First-principles data

MnP-type nickel monosilicide (Pnma, no. 62) was studied in PBEsol, fully quasi-harmonic, where its mean linear thermal expansion coefficient at 300 K (full QHA, PBEsol) equals 9.7 ppm/K. In the lab, NiSi (Pnma) shows a linear thermal expansion coefficient of 12 10⁻⁶/K (approximate average for polycrystalline thin film). LiICl4 (lithium tetrachloroiodate) (P-1, no. 2) was studied in r2SCAN+D4, where its wavenumber of the softest optical phonon equals 71 cm^-1, its wavenumber of the highest vibrational mode at the Brillouin zone center with TO–LO splitting equals 383 cm^-1, its total width of the hyperbolic bands equals 266 cm^-1 and its lowest polar phonon frequency equals 71 cm^-1. LiBF4 (lithium tetrafluoroborate) (I41/amd, no. 141) was studied in DFT (PBEsol), where its calculated min. direct gap equals 8.86 eV. Y2BiIn3O9 (P63cm) was studied in r2SCAN meta-GGA, where its formation energy equals -2.4 eV/atom. Ba2AuCdPb6 (Amm2, no. 38) (element: Ba) was studied in a learned potential, harmonic, on a structure that the potential relaxed and DFT didn't, where its lowest Γ-point optical phonon frequency from a machine-learned potential (negative if imaginary) equals 17 cm^-1, its highest Γ-point phonon frequency without LO-TO splitting (machine-learning potential) equals 141 cm^-1, its MLIP-predicted frequency of the softest cell-doubling mode (negative for an unstable mode) equals 9 cm^-1, its largest imaginary phonon frequency from a machine-learning potential (given as negative, 0 if none) equals 0 cm^-1, its upper limit of the phonon spectrum predicted by an ML potential equals 141 cm^-1 and its average phonon frequency from a machine-learning interatomic potential equals 68 cm^-1. Within r2SCAN meta-GGA, LuCo3O6 (Cmcm, no. 63) is found to have a density ρ of 7.08 g cm⁻³, a decomposition energy ΔEd (compound minus competing phases) of 16 meV per atom and a cohesion energy of 5.50 eV/atom. BaPb2Br2F4 (I4/mmm, no. 139) was studied in HSE06 hybrid DFT, where its calculated bandgap energy equals 4.1 eV. Within HSE06+D3, AlBr3 (aluminum bromide) (R-3, no. 148) is found to have a calculated min. direct gap of 5.17 eV, a density ρ of 4.26 g cm⁻³ and a decomposition energy ΔEd (compound minus competing phases) of -353 meV per atom. When AlBr3 (monoclinic, P21/c) is measured, the density is 3.2 g/cm³ (298 K).